{"formula": "Al(CH₂CHCH₂)(C₂H₅)₂/CoAl(110) with mixed Al/Co termination", "xc": "detailed balance with unit sticking on RPBE//rev-vdW-DF2", "remark": "the same calculation in rev-vdW-DF2 missed its lab check on binding energies; a bond is so stretched that an adsorbate may be little more than its pieces", "log10 of the desorption rate constant in s⁻¹ (200 °C)": 5.8, "log10 of the desorption rate constant in s⁻¹ (300 °C)": 8.0, "log10 of the desorption rate constant in s⁻¹ (400 °C)": 9.5}
{"formula": "surface reaction SiCl₂* → SiCl* + Cl* on the Ni-terminated δ-Ni₂Si(100) surface (axes b < a < c)", "xc": "RPBE//rev-vdW-DF2", "activation barrier from the adsorbed reactant [eV]": 0.09, "energy of the transition state relative to the gas-phase reactant [eV]": -1.78}
{"formula": "gas-phase dissociation AlMe2(NCO) → AlMe(NCO) + CH3", "xc": "PBE0-D3(BJ)//ωB97X-D3(BJ)", "remark": "not checked against measurements", "bond dissociation energy at 0 K [eV]": 3.43}
{"formula": "SiCl₄ on fluorinated m-ZrO₂(001) (7.5 bridging F/nm²)", "case": "coverage 0.93 per nm², reacted: split into SiCl3 (on O and Zr) and Cl (on Zr), 1 Si-Cl bond opened", "xc": "ωB97M-V//r2SCAN+rVV10", "remark": "not checked against measurements; other products may be lower", "reactive adsorption energy from the gas (negative if exothermic) [eV]": -1.72}
{"formula": "gas-phase reaction Cd(NEt2)2 → CdH(NEt2) + EtN=CHMe", "xc": "CCSD(T)//PBE0-D3(BJ)", "remark": "not checked against measurements", "activation enthalpy at 298 K (one step) [kJ/mol]": 174.4}
{"formula": "pristine Mo(110)", "case": "Mo(C6H6)2 adsorbed on a full inhibitor layer of bis(dimethylamino)dimethylsilane (bound by SiMe2(NMe2)2 → SiC6H17N2* + ½ H2; 2.0 per nm²), less one molecule per cell,, supercell area of 1.54 nm²", "xc": "r2SCAN+rVV10", "remark": "its electronic state is in doubt; the inhibitors move aside, over an unknown barrier", "shortest distance from the molecule's C to the surface's Mo [Å]": 2.22, "shortest distance from the molecule's Mo to the surface's Mo [Å]": 2.48, "height of the precursor's Mo above the undisturbed layer's top heavy atom [Å]": -2.7, "net Bader charge of the adsorbed molecule [e]": -1.27}
{"formula": "gaseous Ti(C5Me5)(OMe)3", "case": "name: trimethoxo(pentamethylcyclopentadienyl)titanium", "xc": "binary-encounter-Bethe (BEB) theory on Hartree-Fock orbitals with an ωB97M-V threshold", "remark": "not checked against measurements; Hartree-Fock's electronic state may differ from DFT's", "peak total electron-impact ionization cross section [Å²]": 39.4, "electron energy at the peak of the ionization cross section [eV]": 80}
{"formula": "amorphous Al₂O₃ with 7.2×10¹⁴ OH/cm²", "case": "GaCl3 adsorbed on a full inhibitor layer of (dimethylamino)trimethylsilane (bound by SiMe3(NMe2) + H* → SiC3H9* + C2H7N; 2.7 per nm²), less one molecule per cell,, supercell area of 1.11 nm²", "xc": "transition-state theory on HSE06-D3(BJ)//r2SCAN+rVV10", "remark": "not checked against measurements; one patch of a glass that a learned potential made; the slab has a lower form; with estimated vibrations", "Arrhenius activation energy of molecular desorption (250 °C) [eV]": 2.15, "log10 of the rate constant of molecular desorption in s⁻¹ (150 °C)": -7.2, "log10 of the rate constant of molecular desorption in s⁻¹ (250 °C)": -2.3, "log10 of the rate constant of molecular desorption in s⁻¹ (350 °C)": 1.1}
{"formula": "NiSi2", "sg": "Fm-3m", "case": "Ge on Si's site next to a vacancy of Si, in the lowest form on its migration path", "xc": "RPBE", "remark": "not checked against measurements", "lowest principal value of the elastic dipole (positive if it expands the crystal) [eV]": -6.5, "middle principal value of the elastic dipole (positive if it expands the crystal) [eV]": -6.2, "highest principal value of the elastic dipole (positive if it expands the crystal) [eV]": -4.4}
{"formula": "monolayer MoS2, after adsorbing 11.5 Cl per nm²", "case": "reaction Cl(g) → Cl(surface), 1.40 nm² cell", "xc": "HSE06//r2SCAN+rVV10", "remark": "not checked against measurements; a rebuilt layer, which a real surface needn't reach", "mean reaction energy (from zero up to this coverage) [eV]": -1.01}
{"formula": "Si(100)-(2×1):H with H–Si–Si–H dimers", "case": "C atom (in C5H13O2Si; bonded to 3 H and C) of the adsorbed product of the step Si-H* + Si(nPr)(OMe)3 → Si-Si(nPr)(OMe)2* + MeOH, surface concentration Γ = 0.85 nm⁻²", "xc": "r2SCAN ΔSCF on r2SCAN+rVV10 geometries", "remark": "not checked against measurements; the product may have lower forms", "core-level C 1s binding-energy shift (relative to C bonded to 3 H and C in gaseous Si(nPr)(OMe)3) [eV]": -0.80, "initial-state part of the C 1s shift (relative to C bonded to 3 H and C in gaseous Si(nPr)(OMe)3) [eV]": 0.36, "final-state (screening) part of the C 1s shift (relative to C bonded to 3 H and C in gaseous Si(nPr)(OMe)3) [eV]": -1.16}
{"formula": "N_O defect in a-In-Ga-O (In/Ga = 1/1)", "case": "O site originally coordinated by Ga (1.81 Å) and two In (2.05 and 2.21 Å)", "xc": "DD-PBE0", "remark": "a learned potential made the glass; not checked against measurements, and a related check on crystals missed; one site in one model", "reaction energy of filling the O vacancy (negative if favourable) (from ½N2, charge 0 when empty and -1 when filled, Fermi level at the conduction band minimum) [eV]": 0.70, "reaction energy of filling the O vacancy (negative if favourable) (from ½N2, charge +2 when empty and -1 when filled, Fermi level at the conduction band minimum) [eV]": -0.13}
{"formula": "the reaction SiIOC(CH3)(CHC(CH3)(O))* → SiOC(CH3)(CHC(CH3)(O))* + I* on Ni/Si-terminated NiSi(111)", "xc": "optB88-vdW//rev-vdW-DF2", "remark": "the same calculation in rev-vdW-DF2 missed its lab check", "activation barrier from the adsorbed reactant [eV]": 0.51}
{"formula": "an O vacancy near the interface of amorphous SiO2 on amorphous InGaZnO4 (model 2)", "case": "5.4 Å into the amorphous SiO2 from interface 1, total charge 0, reaction: Si-Si + H2O → Si-OH + H-Si", "xc": "RPBE + transition-state theory with a kT/h prefactor", "remark": "one path at one site in one model; may include a change elsewhere in the stack; not checked against measurements", "log10 of the zero-point-corrected forward rate per second (at 125 °C)": -12.8, "log10 of the zero-point-corrected forward rate per second (at 400 °C)": -2.1, "log10 of the zero-point-corrected reverse rate per second (at 125 °C)": -11.0, "log10 of the zero-point-corrected reverse rate per second (at 400 °C)": -1.0}
{"formula": "the reaction cyclo[CCHCHCHCH]* → CHCHCHCCH* on Al-terminated RuAl(100)", "xc": "rev-vdW-DF2", "C-C distance in the transition state (breaking bond) [Å]": 2.43, "magnitude of the transition state's imaginary frequency (rigid slab) [cm-1]": 320, "net Bader charge on the adsorbate in the transition state [e]": -2.03, "zero-point correction to the forward barrier [eV]": -0.11}
{"formula": "reaction HCl* → Cl* + H* on Al/Sc-terminated Al3Sc(111) precovered with 8.6 Cl per nm²", "case": "A = 1.16 nm²", "xc": "harmonic transition-state theory on rev-vdW-DF2", "remark": "this method missed its lab check on clean surfaces' barriers", "log10 of the forward rate constant in s⁻¹ (200 °C)": 8.8, "log10 of the forward rate constant in s⁻¹ (300 °C)": 9.2, "log10 of the forward rate constant in s⁻¹ (400 °C)": 9.6, "log10 of the backward rate constant in s⁻¹ (300 °C, per site at unit coverages)": -1.0, "log10 of the reaction probability per collision from the gas (300 °C, if the layer doesn't block it)": -3.3}
{"formula": "SiH2Cl2 adsorbed on bare AlN(10-10)", "case": "coverage 1.08 per nm², intact", "xc": "ωB97M-V//r2SCAN+rVV10", "remark": "not checked against measurements; at best metastable, as a reacted form is lower in r2SCAN+rVV10", "adsorption energy (negative if bound) [eV]": -0.98}
{"formula": "gaseous TiF2(OH)", "case": "name: difluoro(hydroxo)titanium", "xc": "binary-encounter-Bethe (BEB) theory on Hartree-Fock orbitals with an ωB97M-V threshold", "remark": "not checked against measurements; Hartree-Fock's electronic state may differ from DFT's", "peak total electron-impact ionization cross section [Å²]": 6.63, "electron energy at the peak of the ionization cross section [eV]": 111}
{"formula": "scission of surface-bound CH₂CH into surface-bound CH₂ and CH on Ru(101̄1)", "xc": "r2SCAN+rVV10//rev-vdW-DF2", "remark": "not checked against measurements", "reaction energy (each species adsorbed separately) [eV]": -1.08}
{"formula": "gas-phase reaction Al(CH3O)(CH3)2 → Al(CH3O)(CH3) + CH3", "xc": "a collision-limit estimate on CCSD(T)//PBE0-D3(BJ) with Lindemann falloff", "remark": "not checked against measurements", "log10 of an upper bound on the rate constant in s⁻¹ (300 °C, in 100 Pa of N2)": -13.5}
{"formula": "In₂O₃:Cl (Ia-3, 4.17% of O sites, [Cl] = 1.9×10²¹ cm⁻³)", "case": "neutral dopants arranged periodically, fixed undoped r2SCAN cell, without spin-orbit interaction", "xc": "LAK on r2SCAN geometries", "remark": "the same calculation in HSE06 missed its lab check", "calculated change in the band gap (undoped host with as many electrons in jellium) [eV]": -0.014, "rise of the absorption edge (undoped host with as many electrons in jellium) [eV]": 1.671, "optical effective mass (undoped host with as many electrons in jellium) [m_e]": 0.462, "unscreened plasma energy (undoped host with as many electrons in jellium) [eV]": 2.39}
{"formula": "Ge", "sg": "Fd-3m", "case": "ordered alloy with Si on 1 of 8 Ge sites, neutral Ge7Si cell of symmetry P-43m, in shear on (111) along [11-2], other stresses relaxed", "xc": "r²SCAN", "remark": "not checked against measurements; earlier instabilities weren't tested", "ideal shear strength (first peak of the true stress) [GPa]": 6.62, "engineering shear strain at the peak stress [%]": 29.8, "change in the ideal shear strength from the pure host's [%]": 6.6}
{"formula": "CH₂OH* → HCHO* + H* on the Mo/Si-terminated (110) surface of tetragonal MoSi₂", "xc": "optB88-vdW//rev-vdW-DF2", "remark": "the same calculation in rev-vdW-DF2 missed its lab check", "activation barrier from the adsorbed reactant [eV]": 0.76}
{"formula": "isolated neutral Xe–Tl diatomic system", "case": "energies in the center-of-mass system, collision at zero impact parameter, lowest state found", "xc": "scalar-relativistic MP2", "remark": "not checked against measurements; lacks spin-orbit coupling, which matters here", "distance of closest approach (at 1 eV) [Å]": 2.677, "distance of closest approach (at 3 eV) [Å]": 2.363, "distance of closest approach (at 10 eV) [Å]": 1.993, "distance of closest approach (at 30 eV) [Å]": 1.661, "distance of closest approach (at 100 eV) [Å]": 1.327}